First-principles data

Q: What does r2SCAN meta-GGA give for the CaPt3Ga2(20-21) surface (P6/mmm) (a half-occupied layer of Ca termination above Ga)?
A: The surface energy is 1.3 J/m2.

Task: estimate the r²SCAN+U result for the (0001) surface of ilmenite-type MnGeO3 (R-3) (ending in Mn over 3 O).
Answer: surface energy 0.8 J/m2

Q: What does r2SCAN meta-GGA give for the MnOF2(100) surface (P2_1/c) (a half-occupied layer of O termination above a half-occupied layer of O and F)?
A: The surface energy is 0.3 J/m2.

Q: What does r2SCAN meta-GGA give for the Y3Pd(010) surface (Pnma) (Y termination above YPd)?
A: The surface energy is 1.1 J/m2.

Q: What does r²SCAN+rVV10 give for the (10-10) surface of Y6GaBi2 (P-62m) (ending in Y over Bi)?
A: The surface energy is 1.1 J/m2.

Task: estimate the r²SCAN+rVV10 result for the (010) surface of AgCdInS3 (Cm) (ending in AgCdInS3 over AgCdInS3).
Answer: surface energy 0.5 J/m2

Task: estimate the r2SCAN meta-GGA result for the (001) surface of Sc2Rh2Ga3 (C2/m) (ending in Ga over Sc).
Answer: surface energy 1.5 J/m2

Task: estimate the r2SCAN meta-GGA result for the TiW(010) surface (P2_1/m) (TiW termination above TiW).
Answer: surface energy 2.6 J/m2

Q: What does r²SCAN+U give for the NiGeO3(0001) surface (R-3) (Ni termination above 3 O)?
A: The surface energy is 1.1 J/m2.

Q: What does r²SCAN+U give for the Zr2MoO6(201) surface (P-1) (Zr2MoO6 termination above Zr2MoO6)?
A: The surface energy is 1.9 J/m2.

Q: What does r2SCAN meta-GGA give for the BaNb2V2O11(01-12) surface (R-3m) (a half-occupied layer of O termination above O)?
A: The surface energy is 0.9 J/m2.

Task: estimate the r²SCAN+U result for the ilmenite-type manganese metastannate(01-12) surface (R-3) (O termination above O and Mn).
Answer: surface energy 1.3 J/m2

Q: What does r2SCAN meta-GGA give for the LuTa3O9(001) surface (P2_1/m) (2 O termination above Lu)?
A: The surface energy is 1.7 J/m2.

Task: estimate the r2SCAN meta-GGA result for the ordered ScRh2In0.5Al0.5(101) surface (P4/mmm) (a half-occupied layer of Sc termination above Rh).
Answer: surface energy 2.1 J/m2

Task: estimate the r2SCAN meta-GGA result for the MgCo2Si(110) surface (P4/mmm) (MgCo2Si termination above MgCo2Si).
Answer: surface energy 1.7 J/m2

Q: What does r2SCAN meta-GGA give for the MgZr2Ag(100) surface (P4mm) (a half-occupied layer of ZrAg termination above MgZr)?
A: The surface energy is 1.6 J/m2.

Task: estimate the r2SCAN meta-GGA result for the NiZn4(101) surface (I4/m) (Zn termination above Zn and Ni).
Answer: surface energy 1.4 J/m2

Q: What does r²SCAN+U give for the Tutton salt Rb2Mn(SO4)2·6H2O(10-2) surface (H termination above H and H)?
A: The surface energy is 0.2 J/m2.

Task: estimate the r2SCAN meta-GGA result for the (110) surface of SrCaGa2N2 (P4mm) (ending in SrCaGa2N2 over SrCaGa2N2).
Answer: surface energy 0.5 J/m2

Q: What does r2SCAN meta-GGA give for the (111) surface of Fe2VSn (Fm-3m) (ending in half a plane of Sn over Fe)?
A: The surface energy is 1.9 J/m2.

Q: What does r2SCAN meta-GGA give for the (10-10) surface of TmCuGe (P63/mmc) (ending in half a plane of Tm over CuGe)?
A: The surface energy is 1.8 J/m2.

Task: estimate the r2SCAN meta-GGA result for the hafnium(IV) selenite(011) surface (P2_1/c) (O termination above Se and O).
Answer: surface energy 0.6 J/m2

Task: estimate the r²SCAN+U result for the alpha-MnMoO4-type chromium(III) vanadate(010) surface (C2/m) (2 O (out of 6 O) termination above Cr, a half-occupied layer of V, 4 O (out of 6 O) and Cr2V2O4).
Answer: surface energy 0.9 J/m2

Q: What does r2SCAN meta-GGA give for the HfTaC2(100) surface (P4/mmm) (a half-occupied layer of TaC termination above HfC)?
A: The surface energy is 2.6 J/m2.